Relaxed structures from a DFT study of interstitial O near the interface of amorphous ZrO2 on amorphous Al2O3

They can include metastable forms and reference structures, such as a clean host or a free molecule. Learned potentials proposed many of the starting structures, and made any amorphous part.

A periodic cell (Al52O159Zr40), relaxed in r2SCAN:
251
Lattice="11 0 0 0 11 0 0 0 23.5601" pbc="T T T"
O 0.698 4.499 0.134
Al 3.271 7.125 0.077
Zr 0.015 6.548 0.16
Zr 4.617 2.246 0.42
Zr 1.107 9.453 0.376
O 9.601 3.084 0.514
O 3.717 5.399 0.544
O 7.074 7.237 0.516
O 2.305 0.138 0.57
Zr 8.12 1.779 0.825
Zr 4.473 9.973 1.037
O 10.09 8.275 1.055
Zr 8.029 8.9 1.076
O 1.666 7.54 1.256
O 4.372 7.764 1.406
O 8.59 10.925 1.428
O 7.436 4.968 1.591
O 0.842 1.929 1.657
O 6.302 9.806 1.763
Zr 5.347 5.779 1.866
O 4.335 1.064 1.988
O 4.998 3.66 1.996
O 10.215 5.85 2.112
Zr 10.998 3.793 2.157
O 0.766 9.79 2.391
O 6.952 1.606 2.59
O 3.336 9.862 2.713
Zr 2.075 0.584 2.76
O 1.619 4.309 3.057
Zr 10.647 8.034 3.062
O 8.488 8.93 3.125
Zr 2.974 7.919 3.245
Zr 8.285 5.329 3.397
O 3.938 6.133 3.363
O 6.644 6.689 3.372
Zr 7.412 10.774 3.454
Zr 5.175 2.377 3.586
O 9.488 3.584 3.572
O 1.26 7.041 3.884
O 3.288 1.591 4.108
O 9.057 0.722 4.221
O 6.942 3.92 4.222
O 9.383 6.944 4.394
O 0.965 0.742 4.456
O 6.043 9.564 4.466
Zr 2.652 4.997 4.599
O 4.399 3.904 4.69
Zr 7.445 7.936 4.878
Zr 8.352 2.502 5.037
O 10.906 8.949 4.964
O 6.476 1.44 5.148
O 3.415 8.376 5.168
Zr 10.405 10.818 5.528
O 1.799 3.399 5.634
O 7.509 5.982 5.721
O 8.474 9.637 5.657
Zr 2.332 1.415 5.963
Zr 5.812 4.76 5.98
O 1.559 5.917 6.145
Zr 10.856 7.142 6.087
Zr 4.759 9.451 6.151
O 4.142 0.419 6.278
O 10.041 1.975 6.29
O 10.149 5.155 6.287
O 4.135 5.917 6.398
O 7.688 3.455 6.726
O 6.487 8.312 6.669
O 1.289 10.866 6.754
O 4.847 3.28 7.189
Zr 0.701 4.117 7.193
Zr 5.76 1.442 7.414
O 1.086 8.101 7.444
O 7.787 0.805 7.636
Zr 8.473 5.251 7.573
Zr 2.856 6.909 7.632
Zr 7.804 9.693 7.582
O 9.922 10.452 7.591
O 9.386 7.305 7.656
O 1.562 2.329 7.912
O 5.817 10.375 7.916
O 6.409 5.322 7.986
O 3.75 8.751 7.991
Zr 9.543 1.623 8.264
O 9.982 3.742 8.439
Zr 0.766 9.892 8.444
O 1.483 5.469 8.523
O 4.011 1.06 8.853
Zr 5.086 4.231 9.035
O 6.191 2.439 9.198
O 4.015 6.071 9.34
O 10.984 0.748 9.529
O 8.341 9.2 9.495
Zr 4.323 10.127 9.524
O 8.616 5.611 9.618
Zr 2.251 1.798 9.778
O 3.209 3.667 9.807
O 2.207 10.505 9.768
Zr 9.527 7.466 9.946
O 0.072 8.768 10.048
O 8.913 2.178 10.144
O 5.751 8.526 10.219
O 2.238 7.445 10.306
Zr 2.04 5.327 10.475
O 0.809 3.657 10.628
Zr 9.607 4.038 10.644
O 5.899 10.986 10.65
O 5.692 4.076 11.043
Zr 4.29 7.345 10.958
Zr 5.683 1.918 11.109
O 10.747 6.042 11.081
Zr 7.283 9.592 11.215
O 3.761 1.593 11.44
O 3.614 9.224 11.431
Zr 10.187 0.841 11.473
Zr 1.537 8.995 11.613
O 1.331 1.416 11.747
O 8.796 8.038 11.734
O 8.225 0.335 11.95
O 6.858 6.648 11.969
O 8.312 4.405 12.199
O 3.125 5.929 12.171
O 10.208 2.693 12.298
Al 6.587 4.866 12.287
O 10.949 10.131 12.333
Al 0.916 3.138 12.371
O 5.455 6.448 12.45
Al 2.783 1.204 12.898
Al 10.855 6.27 12.866
O 6.491 2.12 12.957
O 1.143 7.5 13.05
O 0.727 4.755 13.196
Al 7.882 7.473 13.234
O 7.047 9.112 13.203
O 2.119 10.474 13.424
Al 8.126 1.342 13.539
O 2.25 2.866 13.552
O 9.24 6.297 13.727
O 4.276 0.621 13.822
Al 2.763 6.595 13.813
O 9.812 0.731 13.903
O 6.659 4.667 14.051
O 3.569 8.187 14.148
Al 0.33 10.688 14.093
Al 8.445 4.547 14.159
Al 5.632 1.532 14.416
Al 3.594 10.004 14.438
O 8.651 2.818 14.496
O 7.04 0.476 14.743
O 4.366 5.852 14.713
Al 1.545 4.067 14.836
O 6.856 7.312 14.9
Al 6.876 9.714 14.868
O 0.857 1.196 15.105
Al 10.227 2.118 15.117
O 1.935 5.824 15.243
Al 4.949 7.528 15.167
Al 5.431 4.623 15.306
O 5.209 9.483 15.438
O 10.827 9.633 15.415
O 10.842 3.831 15.485
O 5.236 2.833 15.556
O 8.246 9.18 15.851
O 8.444 5.205 15.985
O 3.067 10.777 15.957
Al 8.211 7.313 16.146
Al 2.2 1.322 16.233
O 2.401 3.18 16.173
O 9.982 7.08 16.423
O 9.653 1.22 16.536
Al 10.25 5.178 16.614
Al 9.343 10.421 16.559
Al 0.067 8.449 16.701
O 4.354 7.377 16.843
Al 2.259 6.233 16.983
O 5.868 4.882 17.068
Al 4.354 10.296 17.178
Al 5.5 2.417 17.326
O 1.639 7.905 17.34
O 5.279 0.746 17.404
O 7.247 2.835 17.546
Al 7.653 4.635 17.512
O 0.721 5.486 17.542
O 7.352 7.168 17.705
Al 8.508 1.645 17.77
O 10.357 9.687 17.832
O 8.027 10.964 17.826
O 2.473 1.532 17.943
Al 2.528 3.376 17.965
Al 5.612 7.635 18.017
O 9.582 4.353 18.114
O 3.195 5.171 18.067
O 5.552 9.361 18.218
O 2.98 10.06 18.394
O 4.397 3.157 18.591
Al 4.903 4.977 18.633
Al 2.14 8.644 18.876
Al 6.916 10.214 18.925
O 1.157 3.532 19.142
Al 0.142 5.034 19.22
O 9.12 2.05 19.343
O 7.609 5.103 19.252
Al 2.673 0.492 19.45
O 5.305 6.581 19.37
Al 10.688 10.363 19.438
Al 8.002 6.937 19.474
O 9.734 6.835 19.664
O 7.668 8.822 19.728
O 0.846 0.62 19.75
Al 8.805 3.829 19.786
O 0.687 8.972 19.847
O 1.125 6.229 20.158
O 3.053 7.905 20.16
O 6.687 0.416 20.281
Al 0.98 2.294 20.394
O 2.733 1.985 20.48
O 5.335 4.423 20.452
Al 3.962 3.201 20.575
Al 0.007 7.537 20.601
O 9.437 10.774 20.582
Al 8.247 1.271 20.731
O 10.246 4.237 20.743
O 3.737 10.621 20.759
Al 2.688 6.298 21.001
O 7.827 3.04 21.075
Al 5.694 6.068 21.187
O 7.255 6.927 21.196
O 2.97 4.515 21.34
Al 5.259 0.276 21.447
Al 7.231 8.666 21.431
Al 3.95 8.867 21.386
O 5.05 2.213 21.593
O 5.649 9.35 21.71
Al 6.358 3.453 21.852
O 4.306 6.943 21.944
O 0.415 2.395 22.095
O 0.041 8.058 22.303
Al 9.5 10.61 22.333
O 8.432 0.99 22.5
Al 10.316 3.841 22.55
O 6.337 5.058 22.615
O 1.929 6.34 22.648
O 8.383 9.272 22.612
O 9.384 5.492 22.943
O 3.089 8.918 23.035
Al 2.463 4.537 23.109
O 0.036 10.947 23.08
O 5.086 0.345 23.225
O 2.733 2.764 23.431
Al 1.245 1.519 23.486
O 6.565 2.69 23.508
Al 7.718 5.696 23.518

A periodic cell (Al52O159Zr40), relaxed in r2SCAN:
251
Lattice="11 0 0 0 11 0 0 0 23.5601" pbc="T T T"
O 0.697 4.499 0.141
Al 3.256 7.126 0.105
Zr 0.005 6.553 0.151
Zr 4.628 2.24 0.433
Zr 1.107 9.459 0.389
O 9.603 3.076 0.524
O 7.058 7.258 0.478
O 2.311 0.141 0.579
O 3.708 5.402 0.565
Zr 8.133 1.754 0.824
O 10.093 8.28 1.043
Zr 8.024 8.908 1.093
Zr 4.483 9.969 1.059
O 1.654 7.535 1.28
O 4.368 7.763 1.424
O 8.61 10.91 1.423
O 7.431 4.995 1.576
O 0.856 1.937 1.668
O 6.309 9.816 1.783
Zr 5.343 5.78 1.875
O 4.336 1.059 1.998
O 5.004 3.658 2.001
O 10.217 5.859 2.102
Zr 0.011 3.801 2.162
O 0.762 9.799 2.4
O 6.957 1.594 2.568
O 3.331 9.858 2.724
Zr 2.103 0.599 2.768
Zr 10.636 8.045 3.049
O 1.62 4.319 3.083
O 8.506 8.921 3.122
Zr 2.965 7.919 3.265
Zr 8.285 5.332 3.382
O 3.939 6.133 3.379
O 6.647 6.704 3.362
Zr 7.436 10.78 3.501
Zr 5.206 2.372 3.591
O 9.498 3.607 3.567
O 1.235 7.058 3.934
O 9.12 0.763 4.144
O 3.316 1.6 4.117
O 6.945 3.914 4.208
O 9.384 6.941 4.386
O 6.034 9.533 4.444
O 1.01 0.763 4.468
Zr 2.679 4.983 4.62
O 4.418 3.895 4.709
Zr 7.454 7.934 4.862
Zr 8.369 2.503 5.011
O 10.882 8.967 4.956
O 6.541 1.389 5.094
O 3.421 8.38 5.167
Zr 10.429 10.856 5.484
O 8.429 9.75 5.572
O 1.833 3.396 5.661
O 7.503 5.974 5.705
Zr 2.381 1.415 5.989
Zr 5.815 4.751 6.005
Zr 10.921 7.146 6.034
Zr 4.779 9.453 6.142
O 1.614 5.918 6.168
O 4.196 0.425 6.259
O 10.043 1.971 6.26
O 10.197 5.173 6.274
O 4.165 5.918 6.445
O 7.703 3.455 6.704
O 6.521 8.321 6.655
O 1.348 10.858 6.758
O 4.856 3.247 7.212
Zr 0.739 4.137 7.213
O 1.093 8.096 7.441
Zr 5.763 1.423 7.491
Zr 8.488 5.243 7.516
Zr 7.827 9.735 7.525
O 9.954 10.474 7.525
O 9.369 7.345 7.589
O 7.801 0.837 7.662
Zr 2.877 6.919 7.685
O 1.53 2.325 7.928
O 5.834 10.366 7.922
O 6.422 5.273 7.997
O 3.753 8.764 7.964
Zr 9.591 1.628 8.244
O 10.009 3.756 8.407
Zr 0.768 9.901 8.434
O 1.525 5.476 8.549
O 3.937 1.009 8.821
Zr 5.102 4.186 9.069
O 6.152 2.391 9.287
O 4.097 6.056 9.418
O 8.445 9.341 9.417
O 10.991 0.728 9.531
O 8.62 5.614 9.537
Zr 4.296 10.081 9.54
Zr 2.253 1.803 9.791
O 3.202 3.664 9.792
Zr 9.529 7.477 9.8
O 2.191 10.447 9.845
O 0.095 8.735 10.018
O 8.966 2.213 10.108
O 5.793 8.558 10.124
O 2.315 7.452 10.251
Zr 2.116 5.38 10.494
O 0.82 3.744 10.632
Zr 9.625 4.093 10.598
O 5.804 10.997 10.649
O 10.682 6.093 11.049
Zr 4.497 7.302 11.04
O 5.583 4.02 11.123
Zr 7.308 9.704 11.075
Zr 5.683 1.896 11.275
Zr 10.148 0.916 11.481
O 3.74 1.59 11.472
O 8.536 7.914 11.461
O 3.688 9.136 11.487
Zr 1.559 9 11.557
O 1.294 1.482 11.749
O 8.12 0.496 11.89
O 6.257 6.585 12.009
O 8.259 4.468 12.124
O 3.262 5.984 12.203
O 10.186 2.787 12.285
Al 6.546 4.871 12.254
O 10.896 10.137 12.265
Al 0.89 3.215 12.364
Al 10.77 6.317 12.826
Al 2.738 1.259 12.926
Al 7.648 7.387 12.889
O 1.107 7.495 12.991
O 7.104 9.188 13.024
O 6.365 2.092 13.145
O 0.7 4.838 13.196
O 2.051 10.499 13.36
Al 8.016 1.346 13.567
O 2.204 2.927 13.554
O 9.088 6.373 13.638
O 9.764 0.767 13.822
Al 2.679 6.605 13.805
O 4.163 0.665 13.94
O 6.658 4.807 14.015
Al 0.258 10.687 14.036
Al 8.418 4.589 14.127
O 3.367 8.225 14.239
O 6.472 7.625 14.4
Al 3.452 10.029 14.434
O 8.607 2.852 14.468
Al 5.541 1.443 14.738
O 4.306 5.942 14.708
O 7.039 0.369 14.756
Al 6.806 9.598 14.753
Al 1.525 4.082 14.858
O 0.802 1.191 15.076
Al 10.179 2.123 15.078
Al 5.481 4.814 15.319
O 1.904 5.83 15.277
Al 4.691 7.606 15.297
O 5.11 9.482 15.447
O 10.72 9.631 15.362
O 5.237 3.045 15.514
O 10.814 3.83 15.475
O 6.517 6.904 15.673
O 8.136 9.049 15.829
O 8.458 5.217 16.015
O 2.886 10.682 15.978
Al 2.135 1.293 16.236
O 2.345 3.148 16.185
Al 8.246 7.264 16.301
O 10.01 7.072 16.448
O 9.56 1.185 16.464
Al 9.23 10.374 16.493
Al 10.268 5.161 16.633
Al 0.052 8.483 16.678
O 5.176 0.888 16.756
Al 2.27 6.26 17.021
O 4.167 7.419 16.998
O 5.876 4.898 17.147
Al 4.342 10.328 17.069
Al 5.46 2.543 17.232
O 1.595 7.932 17.344
O 7.221 2.819 17.54
Al 7.668 4.614 17.557
O 0.728 5.48 17.571
Al 8.467 1.611 17.744
O 10.29 9.706 17.792
O 7.956 10.937 17.8
O 2.475 1.507 17.946
O 7.395 7.179 17.867
Al 2.513 3.356 17.967
Al 5.599 7.659 18.04
O 9.577 4.334 18.123
O 3.191 5.137 18.083
O 5.591 9.434 18.148
O 3.062 10.079 18.408
O 4.398 3.111 18.591
Al 4.89 4.975 18.674
Al 2.18 8.665 18.849
Al 6.973 10.142 18.981
O 1.148 3.517 19.147
Al 0.145 5.033 19.244
O 9.093 2.012 19.317
O 7.624 5.063 19.307
O 5.292 6.595 19.402
Al 10.673 10.363 19.401
Al 2.658 0.485 19.468
Al 8.02 6.889 19.565
O 0.83 0.618 19.745
O 9.754 6.8 19.711
Al 8.817 3.787 19.798
O 7.678 8.789 19.821
O 0.69 8.98 19.791
O 1.138 6.219 20.175
O 3.037 7.918 20.176
O 6.667 0.401 20.262
Al 0.965 2.292 20.407
O 5.318 4.413 20.45
O 2.719 1.978 20.492
Al 3.95 3.189 20.591
Al 0.04 7.552 20.592
O 9.429 10.754 20.566
Al 8.237 1.246 20.727
O 10.256 4.194 20.752
O 3.719 10.62 20.791
Al 2.691 6.301 21.02
O 7.828 3.007 21.079
Al 5.671 6.051 21.208
O 7.251 6.885 21.26
O 2.97 4.513 21.357
Al 3.932 8.867 21.41
Al 5.252 0.265 21.461
Al 7.213 8.624 21.511
O 5.048 2.199 21.594
O 5.637 9.34 21.727
Al 6.363 3.429 21.859
O 4.293 6.94 21.96
O 0.422 2.387 22.113
O 0.061 8.076 22.293
Al 9.511 10.59 22.323
O 8.433 0.964 22.491
Al 10.317 3.83 22.567
O 6.308 5.029 22.626
O 8.394 9.263 22.63
O 1.924 6.341 22.665
O 9.379 5.487 22.937
Al 2.463 4.535 23.124
O 3.082 8.913 23.058
O 0.042 10.944 23.075
O 5.092 0.338 23.238
O 2.744 2.765 23.442
Al 1.255 1.519 23.498
O 6.574 2.669 23.508
Al 7.701 5.712 23.49

A periodic cell (Al52O159Zr40, charge +1, net moment 1 μB), relaxed in r2SCAN:
251
Lattice="11 0 0 0 11 0 0 0 23.5601" pbc="T T T"
O 0.691 4.503 0.145
Al 3.272 7.126 0.081
Zr 0.004 6.55 0.172
Zr 4.612 2.256 0.43
Zr 1.094 9.455 0.38
O 9.589 3.092 0.527
O 3.721 5.401 0.543
O 2.297 0.139 0.573
O 7.043 7.208 0.56
Zr 8.112 1.776 0.826
O 10.061 8.282 1.042
Zr 7.996 8.897 1.043
Zr 4.459 9.979 1.044
O 1.637 7.538 1.288
O 4.352 7.769 1.417
O 8.574 10.916 1.416
O 7.424 4.95 1.606
O 0.834 1.933 1.659
O 6.288 9.805 1.763
Zr 5.343 5.797 1.88
O 4.319 1.068 1.995
O 4.989 3.666 2.008
O 10.194 5.855 2.114
Zr 10.985 3.79 2.16
O 0.746 9.796 2.393
O 6.942 1.598 2.595
O 3.317 9.86 2.721
Zr 2.077 0.593 2.757
Zr 10.606 8.053 3.045
O 1.611 4.319 3.051
O 8.473 8.914 3.104
Zr 2.935 7.923 3.253
Zr 8.277 5.325 3.401
O 3.911 6.145 3.371
O 6.622 6.68 3.39
Zr 7.411 10.757 3.454
Zr 5.176 2.38 3.588
O 9.481 3.591 3.58
O 1.208 7.051 3.941
O 3.29 1.597 4.114
O 9.066 0.738 4.176
O 6.928 3.909 4.226
O 9.369 6.949 4.397
O 0.971 0.754 4.455
O 6.023 9.546 4.451
Zr 2.645 4.985 4.591
O 4.389 3.908 4.707
Zr 7.438 7.931 4.87
Zr 8.336 2.492 5.02
O 10.876 8.969 4.955
O 6.472 1.43 5.158
O 3.399 8.377 5.171
Zr 10.398 10.843 5.494
O 1.777 3.397 5.627
O 8.432 9.694 5.612
O 7.504 5.968 5.714
Zr 2.34 1.422 5.962
Zr 5.804 4.751 5.993
Zr 10.912 7.14 6.026
Zr 4.757 9.447 6.135
O 1.602 5.909 6.17
O 4.152 0.419 6.284
O 10.029 1.964 6.272
O 10.185 5.173 6.284
O 4.161 5.922 6.466
O 7.699 3.448 6.724
O 6.49 8.31 6.66
O 1.308 10.868 6.755
O 4.842 3.259 7.208
Zr 0.731 4.132 7.207
Zr 5.751 1.422 7.42
O 1.09 8.091 7.432
Zr 8.479 5.245 7.524
O 7.778 0.81 7.64
O 9.358 7.33 7.634
Zr 7.807 9.699 7.554
O 9.923 10.46 7.553
Zr 2.873 6.912 7.672
O 1.587 2.341 7.907
O 5.819 10.361 7.93
O 6.41 5.295 7.99
O 3.752 8.749 7.982
Zr 9.543 1.621 8.24
O 10.005 3.739 8.423
Zr 0.743 9.883 8.406
O 1.527 5.473 8.558
O 3.977 1.004 8.875
Zr 5.095 4.221 9.047
O 6.166 2.42 9.237
O 0.007 0.755 9.502
O 4.08 6.07 9.469
O 8.404 9.297 9.473
Zr 4.327 10.059 9.534
O 8.585 5.586 9.559
Zr 2.262 1.8 9.768
O 3.2 3.67 9.805
O 2.186 10.421 9.825
Zr 9.474 7.453 9.85
O 0.052 8.742 10.013
O 8.926 2.181 10.125
O 5.799 8.497 10.189
O 2.274 7.438 10.313
Zr 2.099 5.365 10.494
O 0.803 3.734 10.632
Zr 9.6 4.063 10.593
O 5.857 10.959 10.682
Zr 5.657 1.89 11.134
O 5.592 4.042 11.105
O 10.658 6.079 11.051
Zr 4.474 7.291 11.106
Zr 7.319 9.623 11.167
Zr 10.204 0.875 11.446
O 3.73 1.61 11.445
Zr 1.562 9.049 11.48
O 3.687 9.15 11.477
O 8.451 7.809 11.552
O 1.303 1.456 11.733
O 8.248 0.347 11.947
O 8.266 4.478 12.163
O 10.177 2.757 12.274
Al 6.539 4.801 12.314
O 3.2 6.039 12.289
O 6.144 6.53 12.271
O 10.96 10.139 12.283
Al 0.877 3.204 12.358
Al 10.707 6.314 12.814
Al 2.746 1.237 12.894
O 6.513 2.099 12.979
O 0.972 7.578 13.016
Al 7.569 7.333 13.08
O 7.034 9.079 13.14
O 0.735 4.873 13.178
O 2.131 10.487 13.42
Al 8.174 1.343 13.529
O 2.182 2.885 13.539
O 9.091 6.332 13.697
Al 2.422 6.794 13.709
O 4.271 0.654 13.794
O 9.874 0.762 13.866
Al 8.458 4.538 14.141
O 6.669 4.554 14.084
Al 0.341 10.67 14.063
O 3.516 8.161 14.169
Al 5.692 1.426 14.412
O 4.034 4.547 14.37
Al 3.613 10.046 14.418
O 8.694 2.816 14.494
O 7.117 0.411 14.716
Al 1.615 4.123 14.813
O 4.585 5.71 14.801
Al 6.939 9.652 14.803
O 6.758 7.315 14.89
O 0.9 1.171 15.113
Al 10.284 2.119 15.111
O 2.046 5.898 15.226
Al 4.952 7.689 15.153
O 5.233 9.501 15.306
Al 5.599 4.293 15.429
O 10.842 9.625 15.398
O 10.899 3.852 15.453
O 5.392 2.545 15.75
O 8.26 9.131 15.843
O 8.454 5.185 15.969
O 3.185 10.842 15.978
Al 8.23 7.259 16.06
Al 2.226 1.348 16.234
O 2.438 3.197 16.166
O 10.014 7.053 16.366
O 9.7 1.214 16.526
Al 10.285 5.178 16.597
Al 9.332 10.407 16.56
O 4.351 7.23 16.74
Al 0.071 8.441 16.69
Al 2.316 6.257 16.994
O 5.901 4.794 17.113
O 1.657 7.916 17.345
Al 4.277 10.339 17.321
Al 5.605 2.285 17.539
O 0.764 5.491 17.517
Al 7.702 4.676 17.563
O 7.37 7.067 17.638
O 7.32 2.828 17.668
O 5.398 0.608 17.838
Al 8.61 1.65 17.803
O 10.358 9.669 17.823
O 8.037 10.99 17.802
O 2.534 1.532 17.942
Al 5.627 7.53 17.942
Al 2.557 3.376 17.971
O 9.602 4.383 18.112
O 3.227 5.146 18.066
O 5.481 9.241 18.078
O 2.898 10.074 18.43
O 4.419 3.116 18.638
Al 4.922 4.923 18.676
Al 6.742 10.321 18.792
Al 2.094 8.636 18.913
O 1.16 3.527 19.112
Al 0.168 5.035 19.201
O 7.633 5.117 19.301
O 5.308 6.553 19.334
O 9.213 2.04 19.384
Al 10.663 10.361 19.434
Al 2.631 0.511 19.496
Al 7.98 6.984 19.456
O 7.535 8.873 19.606
O 0.809 0.642 19.724
O 9.707 6.905 19.654
Al 8.816 3.827 19.81
O 0.665 8.987 19.878
O 1.113 6.25 20.147
O 3.05 7.908 20.162
O 6.681 0.41 20.3
Al 0.918 2.315 20.39
O 2.68 2.001 20.507
O 5.309 4.429 20.477
Al 3.926 3.201 20.622
Al 10.979 7.546 20.618
O 9.416 10.739 20.587
Al 8.249 1.247 20.73
O 10.272 4.24 20.742
O 3.719 10.635 20.762
O 7.805 3.014 21.042
Al 2.675 6.307 21.013
Al 5.709 6.089 21.187
O 7.233 7.003 21.164
O 2.936 4.524 21.349
Al 7.203 8.752 21.335
Al 3.934 8.874 21.396
Al 5.248 0.284 21.461
O 5.031 2.218 21.61
O 5.619 9.374 21.721
Al 6.356 3.454 21.848
O 4.301 6.944 21.94
O 0.392 2.395 22.107
O 0.033 8.061 22.317
Al 9.49 10.6 22.342
O 8.444 1 22.501
Al 10.314 3.845 22.565
O 6.379 5.069 22.584
O 8.342 9.277 22.583
O 1.92 6.351 22.661
O 9.379 5.492 22.942
O 3.073 8.915 23.043
Al 2.453 4.542 23.124
O 0.03 10.943 23.077
O 5.076 0.356 23.24
O 2.727 2.769 23.435
Al 1.238 1.521 23.486
O 6.561 2.7 23.507
Al 7.721 5.685 23.544
